First-principles data

- V_O–S complex near the Si(001)/Si$_{4}$O$_{5}$N$_{2}$ interface, at a depth of 0.3 Å in amorphous Si$_{4}$O$_{5}$N$_{2}$ from interface 1: HISS (remark: one site in one model; shallow levels aren't counted) stable charge state throughout the Si band gap 0.00 e
- an O vacancy with added 2 F near the interface of HfO2/SiO2 on Si(001), 0.1 Å into the amorphous SiO2 from interface 1, the upper (001) face of Si against SiO2: r2SCAN (remark: one site in one model; shallow levels aren't counted) stable charge state throughout the Si band gap 0.00 e